crystal, space group, system, measured, method, result
Pt2Mo-type MoNi2, -, -, -, r2SCAN meta-GGA, density 9.83 g/cm³; energy above competing phases 6 meV/atom; cohesive energy 5.02 eV/atom; states at Fermi level 0.69 per eV per atom
BiTa3O9, Pnma, -, -, r2SCAN meta-GGA, density 9.42 g/cm³; energy above competing phases 17 meV/atom; cohesive energy 6.75 eV/atom
cadmium indium sulfide (CdIn2S4), I-4, -, "CdIn2S4 (spinel, Fd-3m): density = 4.93 g/cm³", r2SCAN+rVV10, density 4.38 g/cm³; cohesive energy 3.46 eV/atom
Er2TeS, R3m, -, -, r2SCAN+rVV10, density 8.69 g/cm³; energy above competing phases -25 meV/atom; states at Fermi level 0.09 per eV per atom
WMo2O6, P4_2/mnm, -, -, r2SCAN+U, density 7.33 g/cm³; energy above competing phases -13 meV/atom
Zr8O2N3, C2/m, -, -, HSE06 hybrid DFT, density 7.01 g/cm³; energy above competing phases 58 meV/atom
BeGeSb2, I-42d, -, -, r2SCAN meta-GGA, density 5.32 g/cm³; energy above competing phases 9 meV/atom; cohesive energy 3.19 eV/atom
gadolinium oxyorthosilicate (Gd2SiO5), P2_1/c, -, density = 6.71 g/cm³ (Ce-activated scintillator), r2SCAN meta-GGA, density 6.77 g/cm³; energy above competing phases -39 meV/atom; cohesive energy 6.93 eV/atom
Y2Co2Ga, Immm, no spin, -, r2SCAN meta-GGA, density 6.70 g/cm³; cohesive energy 4.37 eV/atom; states at Fermi level 0.897 per eV per atom
Y16Mo15O46(SO2), P1, -, -, r2SCAN+U, density 6.10 g/cm³; energy above competing phases 74 meV/atom
Sr24Ca7RhO32, Pm, -, -, r2SCAN meta-GGA, density 4.75 g/cm³; energy above competing phases 74 meV/atom; cohesive energy 5.30 eV/atom
BaMg11Hg, C2/m, -, -, r2SCAN+rVV10, density 3.14 g/cm³; energy above competing phases 17 meV/atom; cohesive energy 1.87 eV/atom; states at Fermi level 0.38 per eV per atom
sodium trivanadate (NaV3O8), P2_1/m, -, -, r2SCAN meta-GGA, density 3.22 g/cm³; energy above competing phases 21 meV/atom; cohesive energy 5.63 eV/atom
CoAlSi, P2_1/m, -, -, r2SCAN meta-GGA, density 4.71 g/cm³; energy above competing phases 67 meV/atom; cohesive energy 4.69 eV/atom; states at Fermi level 0.49 per eV per atom
β-brass (CuZn), Pm-3m, -, "density = 8.32 g/cm³ (zhanghengite, calculated from X-ray cell)", r2SCAN+rVV10, density 8.72 g/cm³; energy above competing phases 2 meV/atom; cohesive energy 3.02 eV/atom; states at Fermi level 0.23 per eV per atom
NaPd2Se3, P-3m1, -, -, r2SCAN+rVV10, density 5.94 g/cm³; energy above competing phases 7 meV/atom; cohesive energy 3.61 eV/atom
Bi2OS2, P4/nmm, -, -, vdW-DF3-opt2, density 7.55 g/cm³; energy above competing phases -6 meV/atom
InGeSe, R-3m, -, -, r2SCAN meta-GGA, density 5.23 g/cm³; energy above competing phases 4 meV/atom; cohesive energy 3.38 eV/atom
HfIrCu, Imma, -, -, r2SCAN meta-GGA, density 15.58 g/cm³; energy above competing phases 123 meV/atom; cohesive energy 6.37 eV/atom; states at Fermi level 0.37 per eV per atom
Ce2PbC2, C2/c, -, -, r2SCANh, density 7.48 g/cm³; energy above competing phases 41 meV/atom
Ti2Cr3Si, P6_3/mmc, -, -, r2SCAN meta-GGA, density 5.86 g/cm³; energy above competing phases 140 meV/atom; cohesive energy 4.30 eV/atom; states at Fermi level 0.89 per eV per atom
HfTi3Sb2, I4mm, -, -, r2SCAN meta-GGA, density 8.01 g/cm³; energy above competing phases 22 meV/atom; cohesive energy 4.80 eV/atom; states at Fermi level 0.67 per eV per atom
Ti4Ni2O, Fd-3m, -, -, r2SCAN meta-GGA, density 6.01 g/cm³; energy above competing phases -66 meV/atom; cohesive energy 5.56 eV/atom; states at Fermi level 0.64 per eV per atom
WAl15Sb12As4, R3m, -, -, r2SCAN+rVV10, density 4.43 g/cm³; energy above competing phases 137 meV/atom; cohesive energy 3.63 eV/atom